First-principles data

Compound & Symmetry & Case & Functional & Remark & Result & experiment \\
\hline
rock-salt HfN & - & (110) face, film thickness 8.0 Å & PBEsol & - & surface energy γ 3.08 J/m2 & - \\
ZrTiO4 & P21 & (001) surface, 15.4 Å film & PBE & - & E_vac − E_CBM 1.62 eV & - \\
Cd3Zn2O5 (cadmium zinc oxide) & R-3m, No. 166 & neutral O-site vacancy (site 2 of 3), 30-atom cell, μ_i = μ_i(pure element) & MACE-MPA-0 (machine-learned potential) & - & formation energy E_f 3.56 eV & - \\
zinc-blende CdS & F-43m & (110) surface, 6.2 Å film & PBE0@PBE & - & valence band maximum below the vacuum level 6.90 eV & CdS (phase not stated): ionisation energy 6.7 eV (single crystal, (110) face, 1x1 surface) \\
intermetallic CuGaAl & F-43m, No. 216 & (110) face, film thickness 8.1 Å & LDA & doubtful & D(E) averaged from about 0.2 eV below to about 0.2 eV above E_F 0.472 states/eV per atom & - \\
C3NNb2Ta2 & P3m1, No. 156 & - & PET-OMat-S (machine-learned potential) & - & compression modulus 290 GPa & - \\
antifluorite Mg2Sn & - & (110) face, film thickness 11.9 Å & LDA & doubtful & D(E) averaged from about 0.2 eV below to about 0.2 eV above E_F 0.064 states/eV per atom & - \\
Sr2ZrTiO6 & I4/m & N substituting for O (4-fold site), 16.7% N & AM05 & - & net magnetic moment of the simulation cell (spin only) 1 μ_B; largest local magnetic moment (spin contribution) 0.541 μ_B & - \\
IrPtO4 (iridium platinum oxide) & P-421m, No. 113 & (100) face, film thickness 6.9 Å & LDA & doubtful: it includes the strain energy of another functional's geometry & surface energy γ 2.24 J/m2 & - \\
Hf2N2S & P63/mmc, No. 194 & - & PBEsol & - & compression modulus 184 GPa & - \\
NaLiSn4As4 & P2/m & - & PBE & - & D(E) averaged from about 0.4 eV below to about 0.4 eV above E_F 0.298 states/eV per atom; Voigt–Reuss–Hill shear modulus 14.35 GPa; Hill-averaged Young's modulus 37.61 GPa; maximum phonon frequency at Γ (simulation cell) 205.5 cm-1; ΔE_mix vs. R-3m NaSn2As2 and R-3m LiSn2As2 7.347 meV atom⁻¹; Poisson's ratio (Voigt–Reuss–Hill average) 0.310 & - \\
InSbSeTe2 & R3m, No. 160 & 2D sheet, 2-layer & LDA & - & theoretical min. direct gap 0.724 eV & - \\
SnSi3 (tin silicide) & R3m, No. 160 & - & PBE0 & - & theoretical max. energy gap near E_F 1.198 eV; theoretical E_gap (HOMO-LUMO) 1.198 eV & - \\
alpha-Ga2O3 & R-3c & (0001) surface, 9.0 Å film & PBE & - & E_vac − E_CBM 3.95 eV & Ga2O3 (C2/m): electron affinity 4 eV (approximate) \\
intermetallic MnNi2Al & Fm-3m, No. 225 & (110) face, film thickness 8.1 Å & PET-OMat-S (machine-learned potential) & - & surface energy γ 1.76 J/m2 & - \\
GaIn3S2Se2 & P3m1, No. 156 & Te-for-Se substitution (site 1 of 2), 1 of 8 replaced & PBE+D3(BJ) & - & substitution energy 0.67 eV & - \\
ClHLi2 & R-3m, No. 166 & - & PET-MAD-S 1.6 (machine-learned potential) & without LO-TO splitting & highest-frequency Γ mode without LO–TO splitting 751 cm-1 & - \\
GeSi3 & P-4m2, No. 115 & - & PET-OMat-S (machine-learned potential) & - & Voigt–Reuss–Hill shear modulus 57.39 GPa; Hill-averaged Young's modulus 138.9 GPa; C11 164.7 GPa; C12 24.38 GPa; C13 51.02 GPa; C33 136.9 GPa & - \\
Al6Co2CuNiPt2 & Pmm2, No. 25 & - & PBE & doubtful: it includes the strain energy of another functional's geometry & ΔE_mix vs. Pmm2 Co2Ni3CuAl6 and Pmm2 Co2Pt3CuAl6 2.940 meV atom⁻¹ & - \\
LaC2 & - & (001) film, about 13 Å thick & PBE & - & D(E) averaged from about 0.2 eV below to about 0.2 eV above E_F 0.332 states/eV per atom & - \\
As3Ga2In2P & R3m, No. 160 & - & PBEsol & - & lattice constant a 4.119 angstrom; length of lattice vector c 40.45 angstrom & - \\
SnBiSbTe4 & R3m & - & PBE0 & - & theoretical band-gap energy 1.07 eV & - \\
IrNi3Pd2Pt2Si4 & Pm, No. 6 & - & PBE & - & ρ_calc 11.20 g/cm³; mean nearest-neighbor separation 2.349 angstrom; lattice constant a 5.991 angstrom; unit cell dimension b 3.741 angstrom; length of lattice vector c 7.170 angstrom; interaxial angle β in the conventional cell 90.89 deg & - \\
MoReS2Te2 & Imm2, No. 44 & - & LDA & - & D(E) averaged from about 0.4 eV below to about 0.4 eV above E_F 0.437 states/eV per atom & - \\
ZrSSe & P3m1 & sheet, 2 layers & PBE+D3(BJ) & - & cleavage energy E_cl 0.45 J/m2 & - \\
HfMoN2 (hafnium molybdenum nitride) & P-6m2, No. 187 & - & PBEsol & - & D(E) averaged from about 0.4 eV below to about 0.4 eV above E_F 0.421 states/eV per atom & - \\
LaY5Al2O12 & Cm & - & r²SCAN & - & heat of formation -3.78 eV/atom & - \\
Ta5Nb & P2/m & - & PET-OMAD-S (machine-learned potential) & - & volume per atom 17.7 Å^3/atom & - \\
SrAu2As2 (strontium gold arsenide) & P4/nmm, No. 129 & (100) face, film thickness 6.8 Å & PBEsol & - & D(E) averaged from about 0.2 eV below to about 0.2 eV above E_F 0.360 states/eV per atom & - \\
La2ScAlO6 (lanthanum scandium aluminum oxide) & R-3, No. 148 & neutral O-site vacancy, 30-atom cell, μ_i = μ_i(pure element) & SevenNet-0 (machine-learned potential) & - & formation energy E_f 6.68 eV & - \\
MnS2 (manganese sulfide) & Pa-3, No. 205 & - & PBE & - & D(E) averaged from about 0.4 eV below to about 0.4 eV above E_F 0.574 states/eV per atom; spin polarisation of the electronic states near the Fermi level -95.15 %; largest local magnetic moment (spin contribution) 1.067 μ_B & MnS2 (pyrite, Pa-3): ordered moment 5 μB (for Mn) \\
InNi2O6Sb & R3, No. 146 & neutral Sb-site vacancy, periodic cell with 40 atoms & PBE & not the ground state & net magnetic moment of the simulation cell (spin only) 11 μ_B; largest local magnetic moment (spin contribution) 1.495 μ_B & - \\